Calculated properties

- F at the Σ7 (21-30)[0001] symmetric tilt grain boundary in hcp Ru, substituting for Ru 0.6 Å from the boundary plane, one solute atom per 0.61 nm²: r²SCAN (remark: this method missed its lab check) segregation energy from substitutional solution in bulk ruthenium (negative when the solute is bound) -2.15 eV